compound & system & theory & remark & quadrupole coupling C_Q of ¹⁷O [MHz] \\
\hline
amorphous InGaZnO4 (cooled at 270 K/ps) & O atom (bonded to 2 In and 1 Ga; 2.67 Å from the defect) at interstitial H (charge -1; as a hydroxyl; nearest metals Ga at 2.3 Å, Ga at 2.8 Å, In at 3.3 Å, In at 3.3 Å and In at 3.6 Å) & LAK on r2SCAN geometries & such values missed their lab check; a learned potential made the glass; metals trap two of the electrons, and in HSE06 such forms are almost never as stable as charge +1 & 2.38 \\